Calculated properties

[DFT-PBEsol] ordered K0.5Na0.5SbO2 [C2]: formation energy = -1.5 eV per atom
[r2SCAN+SOC] Ti6AgAl [P-6m2]: formation energy = -0.1 eV per atom
[r2SCAN+rVV10] MgAu2Sn [Fm-3m]: formation energy = -0.3 eV per atom
[AM05] Ta4Ru3Al [P4/mmm]: formation energy = -0.2 eV per atom
[r2SCAN+D3(BJ)] ordered GaTe0.25Se0.25S0.5 [R3m]: formation energy = -0.6 eV per atom
[DFT-PBEsol] CsScSeTe [R3m]: formation energy = -1.4 eV per atom
[rev-vdW-DF2] Sr4PbS5 [I4/m]: formation energy = -2.0 eV per atom
[DFT (LDA)] Ca2ScSe3 [Immm]: formation energy = -2.0 eV per atom